Calculated properties

- RaNiBr6 (space group R-3m): optB86b-vdW computed electronic band gap 0.00 eV
- CdSe (space group P3₁21): DFT-r2SCAN (remark: doubtful) computed electronic band gap 0.52 eV [expt.: CdSe (phase not stated): band gap 1.74 eV (bulk material)]